We ran binary-encounter-Bethe (BEB) theory on G0W0 levels//ωB97X-D3(BJ) on gaseous AsCl2(SMe) (name: dichloro(methanethiolato)arsine) (remark: not checked against measurements) and found that its total electron-impact ionization cross section at 10 eV is 0.0373 Å², its total electron-impact ionization cross section at 12 eV is 0.785 Å², its total electron-impact ionization cross section at 15 eV is 3.18 Å², its total electron-impact ionization cross section at 20 eV is 7.53 Å², its total electron-impact ionization cross section at 30 eV is 13.2 Å² and its total electron-impact ionization cross section at 50 eV is 17.3 Å².
When gaseous PdBr2 (name: palladium dibromide) is calculated with binary-encounter-Bethe (BEB) theory on G0W0 levels//ωB97X-D3(BJ) (remark: not checked against measurements), the total electron-impact ionization cross section at 10 eV is 0.0320 Å², the total electron-impact ionization cross section at 12 eV is 1.10 Å², the total electron-impact ionization cross section at 15 eV is 3.45 Å², the total electron-impact ionization cross section at 20 eV is 6.85 Å², the total electron-impact ionization cross section at 30 eV is 11.0 Å² and the total electron-impact ionization cross section at 50 eV is 14.1 Å².
We ran binary-encounter-Bethe (BEB) theory on G0W0 levels//ωB97X-D3(BJ) on gaseous FeF2(CO)4 (name: tetracarbonyldifluoroiron) (remark: not checked against measurements; a ground state's spin is unsure) and found that its total electron-impact ionization cross section at 10 eV is 0.0151 Å², its total electron-impact ionization cross section at 12 eV is 0.288 Å², its total electron-impact ionization cross section at 15 eV is 1.28 Å², its total electron-impact ionization cross section at 20 eV is 3.79 Å², its total electron-impact ionization cross section at 30 eV is 9.23 Å² and its total electron-impact ionization cross section at 50 eV is 14.9 Å².
We ran binary-encounter-Bethe (BEB) theory on G0W0 levels//ωB97X-D3(BJ) on gaseous Rh(OMe)2 (name: dimethoxorhodium) (remark: not checked against measurements) and found that its total electron-impact ionization cross section at 10 eV is 0.240 Å², its total electron-impact ionization cross section at 12 eV is 1.18 Å², its total electron-impact ionization cross section at 15 eV is 2.86 Å², its total electron-impact ionization cross section at 20 eV is 6.07 Å², its total electron-impact ionization cross section at 30 eV is 10.8 Å² and its total electron-impact ionization cross section at 50 eV is 14.9 Å².
When gaseous OsH4 (name: osmium tetrahydride) is calculated with binary-encounter-Bethe (BEB) theory on G0W0 levels//ωB97X-D3(BJ) (remark: not checked against measurements), the total electron-impact ionization cross section at 10 eV is 0.264 Å², the total electron-impact ionization cross section at 12 eV is 0.784 Å², the total electron-impact ionization cross section at 15 eV is 2.17 Å², the total electron-impact ionization cross section at 20 eV is 4.44 Å², the total electron-impact ionization cross section at 30 eV is 7.04 Å² and the total electron-impact ionization cross section at 50 eV is 8.68 Å².
We ran binary-encounter-Bethe (BEB) theory on Hartree-Fock orbitals with an ωB97M-V threshold on gaseous PCl2(NEt2) (name: dichloro(diethylamino)phosphine) (remark: not checked against measurements) and found that its total electron-impact ionization cross section at 10 eV is 0.128 Å².
We ran binary-encounter-Bethe (BEB) theory on G0W0 levels//ωB97X-D3(BJ) on gaseous SbClBr (name: bromochloroantimony) (remark: not checked against measurements) and found that its total electron-impact ionization cross section at 10 eV is 0.245 Å², its total electron-impact ionization cross section at 12 eV is 0.932 Å², its total electron-impact ionization cross section at 15 eV is 3.15 Å², its total electron-impact ionization cross section at 20 eV is 6.40 Å², its total electron-impact ionization cross section at 30 eV is 10.2 Å² and its total electron-impact ionization cross section at 50 eV is 12.5 Å².
When gaseous ZrCl4(PMe3) (name: tetrachloro(trimethylphosphine)zirconium) is calculated with binary-encounter-Bethe (BEB) theory on G0W0 levels//ωB97X-D3(BJ) (remark: not checked against measurements), the total electron-impact ionization cross section at 10 eV is 0.0486 Å², the total electron-impact ionization cross section at 12 eV is 0.667 Å², the total electron-impact ionization cross section at 15 eV is 4.68 Å², the total electron-impact ionization cross section at 20 eV is 12.4 Å², the total electron-impact ionization cross section at 30 eV is 22.5 Å² and the total electron-impact ionization cross section at 50 eV is 30.2 Å².
We ran binary-encounter-Bethe (BEB) theory on G0W0 levels//ωB97X-D3(BJ) on gaseous ZnMe2(PMe3) (name: dimethyl(trimethylphosphine)zinc) (remark: not checked against measurements) and found that its total electron-impact ionization cross section at 10 eV is 0.530 Å², its total electron-impact ionization cross section at 12 eV is 1.29 Å², its total electron-impact ionization cross section at 15 eV is 3.65 Å², its total electron-impact ionization cross section at 20 eV is 8.59 Å², its total electron-impact ionization cross section at 30 eV is 15.7 Å² and its total electron-impact ionization cross section at 50 eV is 21.4 Å².
We ran binary-encounter-Bethe (BEB) theory on Hartree-Fock orbitals with an ωB97M-V threshold on gaseous HfCl3(hmds) (name: (bis(trimethylsilyl)amido)trichlorohafnium) (remark: not checked against measurements) and found that its total electron-impact ionization cross section at 10 eV is 0.0864 Å², its total electron-impact ionization cross section at 12 eV is 0.406 Å², its total electron-impact ionization cross section at 15 eV is 3.25 Å², its total electron-impact ionization cross section at 20 eV is 12.0 Å², its total electron-impact ionization cross section at 30 eV is 24.3 Å² and its total electron-impact ionization cross section at 50 eV is 34.4 Å².
When gaseous CdMe2 (name: dimethylcadmium) is calculated with binary-encounter-Bethe (BEB) theory on G0W0 levels//ωB97X-D3(BJ) (remark: not checked against measurements), the total electron-impact ionization cross section at 10 eV is 0.158 Å², the total electron-impact ionization cross section at 12 eV is 0.669 Å², the total electron-impact ionization cross section at 15 eV is 1.91 Å², the total electron-impact ionization cross section at 20 eV is 4.40 Å², the total electron-impact ionization cross section at 30 eV is 8.11 Å² and the total electron-impact ionization cross section at 50 eV is 11.0 Å².
When gaseous Cu(NH2)(acac) (name: (acetylacetonato)(amido)copper) is calculated with binary-encounter-Bethe (BEB) theory on G0W0 levels//ωB97X-D3(BJ) (remark: not checked against measurements), the total electron-impact ionization cross section at 10 eV is 0.305 Å², the total electron-impact ionization cross section at 12 eV is 1.10 Å², the total electron-impact ionization cross section at 15 eV is 2.81 Å², the total electron-impact ionization cross section at 20 eV is 6.94 Å², the total electron-impact ionization cross section at 30 eV is 13.3 Å² and the total electron-impact ionization cross section at 50 eV is 19.3 Å².